Computed values

Within r2SCAN meta-GGA, monoclinic Mo4ScW [C2/m] (uniaxial ε_[001] = +2%, ε⊥ = 0) is found to have a nearest-neighbor distance averaged over all atoms of 2.729 Å, a shortest W–neighbor distance in the first coordination shell of 2.792 Å and a maximum first-shell bond length around tungsten of 2.795 Å.
tetragonal Al10CuNi8Rh [I4/mmm] ((001) plane strained biaxially by +4.5%, remaining dimensions unchanged) was studied in r2SCAN meta-GGA, where its nearest-neighbor distance averaged over all atoms equals 2.558 Å, its shortest Ni–neighbor distance in the first coordination shell equals 2.547 Å and its maximum first-shell bond length around nickel equals 2.569 Å.
triclinic C4H5N3O2 [P1] (uniaxial ε_[010] = +2%, ε⊥ = 0) was studied in HSE06+D3, where its nearest-neighbor distance averaged over all atoms equals 1.169 Å, its shortest C–neighbor distance in the first coordination shell equals 1.079 Å and its maximum first-shell bond length around carbon equals 1.413 Å.
Within DFT (PBEsol), tetragonal Cr2ScSi2 [I4/mmm] (constrained to the SmCr2Si2 lattice) is found to have a nearest-neighbor distance averaged over all atoms of 2.524 Å and a mean distance between the scandium site and the 16 closest atoms of 3.133 Å.
hexagonal CuGe2Mg4Pd [P-6m2] (uniaxial ε_[1-100] = +2%, ε⊥ = 0) was studied in r2SCAN meta-GGA, where its nearest-neighbor distance averaged over all atoms equals 2.694 Å, its shortest Pd–neighbor distance in the first coordination shell equals 2.522 Å and its maximum first-shell bond length around palladium equals 2.536 Å.
W2O5 [C2/c] (-3% biaxial strain in the (001) plane, other dimensions held) was studied in r2SCAN meta-GGA, where its nearest-neighbor distance averaged over all atoms equals 1.871 Å, its shortest W–neighbor distance in the first coordination shell equals 1.842 Å and its maximum first-shell bond length around tungsten equals 2.076 Å.
Within r2SCAN meta-GGA, monoclinic Cu2ScSi2Ti [P21/m] (constrained to the ZrScCu2Si2 lattice) is found to have a nearest-neighbor distance averaged over all atoms of 2.506 Å and a mean distance between the titanium site and the 16 closest atoms of 3.001 Å.
Within DFT (PBEsol), tetragonal Fe3RhTa4 [P4/mmm] (shear strain of +2.25% between the [100] and [001] directions) is found to have a nearest-neighbor distance averaged over all atoms of 2.611 Å, a shortest Fe–neighbor distance in the first coordination shell of 2.592 Å and a maximum first-shell bond length around iron of 2.710 Å.
Within r²SCAN+rVV10, Pb2Se3 [R-3c] (+1% biaxial strain in the (0001) plane, other dimensions held) is found to have a nearest-neighbor distance averaged over all atoms of 2.893 Å, a shortest Se–neighbor distance in the first coordination shell of 2.893 Å and a maximum first-shell bond length around selenium of 2.989 Å.
Within DFT (PBEsol), trigonal CaGe2Mn2Sc [P-3m1] (magnetic ordering: 120° spiral) is found to have a nearest-neighbor distance averaged over all atoms of 2.659 Å.
trigonal selenium [P3121] (uniaxial ε_[11-20] = +4.5%, ε⊥ = 0) was studied in r²SCAN+D3(BJ), where its nearest-neighbor distance averaged over all atoms equals 2.379 Å, its shortest Se–neighbor distance in the first coordination shell equals 2.379 Å and its maximum first-shell bond length around selenium equals 2.382 Å.
As2Se3S [Cm] (on the lattice of Sb2Se3S) was studied in HSE06+D3, where its nearest-neighbor distance averaged over all atoms equals 2.318 Å.
Within r2SCAN meta-GGA, rhombohedral CPd3 [R-3c] (constrained to the Ni3C lattice) is found to have a nearest-neighbor distance averaged over all atoms of 1.892 Å and a mean distance between the palladium site and the 2 closest atoms of 1.892 Å.
trigonal InLaO6Pt [P312] was studied in r2SCAN meta-GGA (remark: doubtful), where its nearest-neighbor distance averaged over all atoms equals 2.031 Å.
orthorhombic BeCuHgSe3 [Imm2] (constrained to the BeHgCuS3 lattice) was studied in r2SCAN meta-GGA, where its nearest-neighbor distance averaged over all atoms equals 2.243 Å.
Within r²SCAN+rVV10, Ni10SnSiSe4 [Cmmm] (-2.4% uniaxial strain along [001], other dimensions held) is found to have a nearest-neighbor distance averaged over all atoms of 2.358 Å, a shortest Ni–neighbor distance in the first coordination shell of 2.312 Å and a maximum first-shell bond length around nickel of 2.651 Å.